Calculated properties

Formula	Symmetry	Case	Theory	Remark	Result
(010)-oriented orthorhombic ordered Ba<sub>0.5</sub>Sr<sub>0.5</sub>Ge surface	Pmc2<sub>1</sub>	12.5 Å thick	DFT-HSE06	doubtful: it includes the strain energy of another functional's geometry	surface energy 0.7 J m⁻²
(110)-oriented tetragonal Sc<sub>4</sub>HfPd<sub>5</sub> surface	P4/mmm	9.2 Å thick	DFT-HSE06	-	calculated energy band gap 0.0 eV